Task: estimate the DFT-r2SCAN result for interstitial H at the Σ5 (210)[001] symmetric tilt grain boundary in diamond-cubic Si (most stable site, charge +1, one solute atom per 0.99 nm²) (remark: no finite-size charge correction).
Answer: solute-to-nearest-Si distance for the H solute 1.66 Å and hydrogen solute atomic volume from Voronoi analysis 19.7 Å^3